Formula & Symmetry & Case & Functional & Remark & ⁴⁷Ti principal hyperfine coupling constant (smallest in magnitude) [MHz] & Intermediate-magnitude principal value of the ⁴⁷Ti hyperfine tensor [MHz] & Principal titanium-47 hyperfine parameter of greatest magnitude [MHz] & a_iso^core(⁴⁷Ti) [MHz] \\
\hline
tetragonal TiSrO3 & I4/mcm & Mo_Ti, charge 0, spin 1, about C4h symmetry, nucleus: Ti with 6 O at 1.93 to 2.00 Å, 3.93 Å from the atom with the most spin, mean of 4 alike & hybrid DFT (HSE06) & hardly checked against measurements for such a metal; much of the isotropic part may be the PAW potential's error; some of the distortion may be the host's own; the orbital term is left out, and may be large & 0.81 & 0.82 & 1.57 & 0.89 \\